First-principles data

Task: estimate the optB88-vdW//rev-vdW-DF2 result for the reaction CH3C(CH)CH2* → CH2C(CH)CH2* + H* on Ru(10-15) (remark: the same calculation in rev-vdW-DF2 missed its lab check).
Answer: energy barrier for the surface reaction from the adsorbed initial state 0.16 eV

Task: estimate the PBE0-D3(BJ)//ωB97X-D3(BJ) result for gaseous SiH3SiH (name: silylsilylene) (remark: not checked against measurements).
Answer: vertical first electron affinity 1.62 eV, adiabatic electron affinity (AEA) 1.76 eV and vertical detachment energy of the anion 1.83 eV

Task: estimate the rev-vdW-DF2//r²SCAN+rVV10 result for the reaction Sc(CH3)2* + F* + Al(CH3)3(g) → Sc(CH3)3* + AlF(CH3)2(g) at a top Sc atom (originally bonded to 6 F) on ScF3(100) at its sixfold site (1.62 nm² cell) (remark: not checked against measurements).
Answer: reaction energy of the ligand's uptake 0.91 eV

Task: estimate the scalar-relativistic PBE0 result for an isolated system of one neutral carbon atom and one neutral cesium atom (ΔE = E$_{pair}$ − ΣE_atom, lowest electronic state identified) (remark: not checked against measurements).
Answer: interatomic potential energy U(r) at r = 0.45 Å 945.2 eV, interatomic potential energy U(r) at r = 0.5 Å 705.9 eV, interatomic potential energy U(r) at r = 0.6 Å 407.7 eV, interatomic potential energy U(r) at r = 0.7 Å 249.5 eV, interatomic potential energy U(r) at r = 0.8 Å 160.7 eV and interatomic potential energy U(r) at r = 0.9 Å 106.2 eV

Task: estimate the PBE0-D3(BJ)//ωB97X-D3(BJ) result for the reaction ZrF$_3$(OH)(g) + e⁻ → ZrF$_3$⁺(g) + OH(g) + 2e⁻ (remark: not checked against measurements).
Answer: 0 K thermochemical limit for the reaction 13.30 eV

Q: What does ωB97M-V//ωB97X-D3(BJ) give for the gas-phase dissociative electron attachment e⁻ + Ru(allyl)2(CO) → Ru(allyl)2⁻ + CO (remark: not checked against measurements; far from the other functionals)?
A: The 0 K thermochemical limit for the reaction is 0.57 eV.

Task: estimate the LAK on r²SCAN geometries result for a Zn atom (neighbours O at 1.93, 1.94, 2.04 and 2.08 Å; nearest metal Zn at 2.90 Å; 2.61 Å from the defect) at interstitial H (charge +1; as a hydroxyl; nearest metals Zn at 2.3 Å, Ga at 2.5 Å, Zn at 2.6 Å, Ga at 2.7 Å and Zn at 3.4 Å) in InGaZnO$_4$ (amorphous) (remark: such values missed their lab check; a learned potential made the glass).
Answer: QCC C_Q for Zn-67 -31.6 MHz and η (EFG) 0.22

Task: estimate the harmonic transition-state theory on rev-vdW-DF2 result for F atom transfer from adsorbed SiClF to the Si-terminated (112) surface of tetragonal MoSi$_2$, leaving SiCl* (remark: this method missed its lab check on barriers; the surface itself rearranges; the saddle has no imaginary mode on a rigid slab).
Answer: log10 of the reverse reaction rate per site in s⁻¹ at unit coverages and 300 °C 4.3

Task: estimate the one-shot HSE06 on r²SCAN+rVV10 orbitals and geometries result for a substrate-free ZrO$_2$ film 3 cation layers thick, cut parallel to the (101) plane of the tetragonal P42/nmc crystal (each surface loses 4 O per 45 Å² cell and gains 2 F per O lost, hkl referred to a 3.6 × 3.6 × 5.2 Å cell) (remark: not checked against measurements).
Answer: parent bulk phase energy with the monoclinic (P21/c) bulk set to zero 96.6 meV per cation

Q: What does r²SCAN with semicore states give for the 24 Zn atoms in amorphous multicomponent oxide with In, Ga and Zn cations in a mole ratio of 4:2:3 (defect-free quenched configuration #3) (remark: such values missed their lab check; a learned potential made the glass)?
A: The mean absolute ⁶⁷Zn quadrupolar coupling constant C_Q over all sites is 24.7 MHz, the average absolute nuclear quadrupole coupling constant (C_Q) of ⁶⁷Zn for the 19 sites with 4-fold oxygen coordination is 22.1 MHz and the average absolute nuclear quadrupole coupling constant (C_Q) of ⁶⁷Zn for the 3 sites with 5-fold oxygen coordination is 22.5 MHz.

Task: estimate the r²SCAN+rVV10 result for one Pt atom on suspended single-layer h-BN with a 21.8° tilt GB made of 5-7 rings, N-N bonded (relaxed adsorption geometry, approach from above) (remark: this method missed its lab check).
Answer: height above the mid-plane of the sheet 2.00 Å

Task: estimate the PBEsol ΔSCF on r²SCAN+rVV10 geometries result for a Cl atom (bonded to Al and Ni of the surface) of reacted WCl6 (split into Cl4W (on Al and Ni) and 2 × Cl (on Al and Ni)) on clean NiAl(110) slab (coverage 1.08 × 10¹⁴ cm⁻²) (remark: not checked against measurements; other products may be lower).
Answer: ΔBE(Cl 2p3/2) vs. Cl bonded to W in WCl$_6$(g) (adsorbate-free surface work function Φ added) -2.18 eV

Task: estimate the transition-state theory on rev-vdW-DF2//r²SCAN+rVV10 result for the reaction O-H* + HfCp2Me2 → O-Hf(C5H5)2Me* + CH4 (HfCp2Me2 = bis(cyclopentadienyl)dimethylhafnium) on TiN(111), with a full layer of O in the places of the next N, and H on one O in three (0.93 nm² cell, gas at 10 Pa) (remark: this method missed its lab check on sticking probabilities; a higher saddle may lie on the way).
Answer: log10 of the site-normalized net reaction rate in s⁻¹ at 150 °C, with competing channels neglected 0.3, log10 of the site-normalized net reaction rate in s⁻¹ at 250 °C, with competing channels neglected -0.1, log10 of the site-normalized net reaction rate in s⁻¹ at 350 °C, with competing channels neglected -0.2 and log10 of the site-normalized net reaction rate in s⁻¹ at 450 °C, with competing channels neglected -0.4

Task: estimate the r²SCAN+rVV10 result for the reaction Hf(NMe2)4 → C8H23HfN4* + H* (by C-H scission; Hf(NMe2)4 = tetrakis(dimethylamido)hafnium) at a full inhibitor layer of diethyl sulfide (bound by Et2S → C4H9S* + ½ H2; 2.7 per nm²), less one molecule per cell, on clean Cu(111) (cell footprint 1.48 nm²) (remark: not checked against measurements).
Answer: TS energy relative to separated reactants 0.05 eV, activation energy from the adsorbed state 1.09 eV and reaction energy from the separated reactants to the adsorbed products -0.39 eV

Task: estimate the ωB97M-V//ωB97X-D3(BJ) result for the unimolecular gas-phase decomposition of the rearranged ScI$_2$(OH) monocation to ScI(OH) + I⁺ (remark: not checked against measurements; includes a large, rough spin-orbit shift).
Answer: reaction energy for dissociation at 0 K 5.02 eV

Task: estimate the HSE06 on r²SCAN+rVV10 geometries result for a Pca2_1 HfO$_2$ (001) slab in vacuum (6 cation layers) (spontaneous polarization along c, (1×2) supercell, 1 O²⁻/52 Å² shifted from the − face to the + face) (remark: not checked against measurements).
Answer: surface formation energy (mean of both faces) 1.87 J m⁻², total energy relative to the bulk m-phase (P21/c) 581.8 meV per cation, parent bulk phase energy with the monoclinic (P21/c) bulk set to zero 72.4 meV per cation and vacuum level of the positively polarized surface relative to the negatively polarized surface -0.49 eV

Q: What does r²SCAN+rVV10 with HSE06 band edges give for ruthenium at the aluminum position (Ru$_{\mathrm{Al}}$) in In$_3$AlAs$_4$ in #215 (chemically ordered alloy, growth conditions giving the lowest formation energy, Δμ(Ru) = -0.63 eV, Δμ(Al) = -0.83 eV with respect to elemental Ru and Al) (remark: not checked against measurements)?
A: The defect formation energy ΔH$_D$,q (q = +3, E$_F$ = E$_V$) is 2.69 eV, the defect formation energy ΔH$_D$,q (q = +2, E$_F$ = E$_V$) is 2.11 eV, the defect formation energy ΔH$_D$,q (q = +1, E$_F$ = E$_V$) is 1.80 eV, the defect formation energy ΔH$_D$,q (q = 0, E$_F$ = E$_V$) is 2.62 eV, the defect formation energy ΔH$_D$,q (q = -1, E$_F$ = E$_V$) is 3.79 eV and the defect formation energy ΔH$_D$,q (q = -2, E$_F$ = E$_V$) is 5.24 eV.

Task: estimate the LAK on r²SCAN geometries result for a Zn atom (bonded to 4 O; 3.78 Å from the defect) at an O vacancy holding one H (charge +1; as H on metal; the missing O was bonded to 3 In and 1 Zn; nearest metals Zn at 1.7 Å, In at 2.2 Å, In at 2.5 Å, In at 2.6 Å and In at 3.4 Å) in amorphous In-Ga-Zn oxide (In:Ga:Zn = 3:1:2) (remark: such values missed their lab check; a learned potential made the glass; includes a lasting rearrangement of the glass).
Answer: QCC C_Q for Zn-67 30.4 MHz

Task: estimate the r²SCAN on PBEsol geometries result for random vacancies on the Ta sublattice of TaSi$_2$ in #180 (c = 3.2/100 per lattice site, or 10% relative to Ta sites only).
Answer: density of states at the Fermi level 0.26 states/(eV atom)

Task: estimate the transition-state theory on rev-vdW-DF2//r²SCAN+rVV10 result for the reaction O-H* + AlMe2(OiPr) → O-AlMe2* + iPrOH (AlMe2(OiPr) = isopropoxodimethylaluminium) at a full inhibitor layer of (dimethylamino)trimethylsilane (bound by SiMe3(NMe2) + H* → SiC3H9* + C2H7N; 2.7 per nm²) on amorphous Al$_2$O$_3$ with 7.2 OH/nm² (surface cell area 1.11 nm², p = 10 Pa) (remark: not checked against measurements; from a constrained structure, not a true saddle; one patch of a glass that a learned potential made; the slab has a lower form; the top may be a constrained point on the way into the layer; with estimated vibrations).
Answer: log10 of the site-normalized net reaction rate in s⁻¹ at 150 °C, with competing channels neglected -5.7, log10 of the site-normalized net reaction rate in s⁻¹ at 250 °C, with competing channels neglected -5.8 and log10 of the site-normalized net reaction rate in s⁻¹ at 350 °C, with competing channels neglected -5.8

Task: estimate the PBEsol result for WSi2 in I4/mmm (C11b structure, in shear on (010) along [100], other stresses relaxed).
Answer: shear stress based on instantaneous area at a shear strain γ of 1.4% 3.00 GPa, shear stress based on instantaneous area at a shear strain γ of 3.5% 7.42 GPa, shear stress based on instantaneous area at a shear strain γ of 7% 14.5 GPa, shear stress based on instantaneous area at a shear strain γ of 10.5% 21.0 GPa and shear stress based on instantaneous area at a shear strain γ of 14% 26.6 GPa

Q: What does rev-vdW-DF2 give for C$_2$H$_2$ on Rh(111) with 15.9 preadsorbed Zn atoms per nm² (1.01 nm² of surface per periodic cell)?
A: The sum of net atomic Bader charges over the adsorbate is -0.73 e, the adsorption-induced work function shift Δφ is -0.21 eV and the highest harmonic vibrational frequency of the adsorbate is 2961 cm-1.

Q: What does PBEsol + Boltzmann transport give for Al2Y in Fd-3m (remark: the same calculation in r2SCAN missed its lab check)?
A: The electron mean free path λ at 295 K, from the ρλ product and the phonon-limited resistivity is 4.94 nm and the λ$_e$ (current-weighted, T = 295 K) is 6.28 nm.

Q: What does LDA give for wurtzite Al$_{0.75}$Sc$_{0.25}$N with Zn on 4.17% of the cation sites and O on 4.17% of the anion sites (zero stress, single Al$_{34}$Sc$_{12}$Zn$_2$N$_{46}$O$_2$ SQS, lowest-energy unconstrained switching path found, 48 f.u. reversed) (remark: not checked against measurements)?
A: The ferroelectric switching energy barrier is 74.3 meV per formula unit.